Simulation summary

Formula	Symmetry	Method	Frequency of the lowest Γ-point optical mode (negative values denote imaginary frequencies) [cm⁻¹]
monoclinic CsRbCu2BrCl3	Cm	HSE06	29.01